Calculated properties

At the HISS level, H_i near the Si3N4/GaN interface, both polar faces of GaN (0.0 Å into the amorphous Si3N4 from interface 2, the N face, (000-1), of GaN against Si3N4, bonded to 1 N at charge +1, bonded to 1 N at charge -1) (remark: one site in one model; the defect moves or rebonds away from this site; the H stays a proton, with its electrons on the stack's own atoms; the same calculation in HSE06 missed its lab check) shows a transition level above valence band of GaN (+1/-1) of 2.35 eV.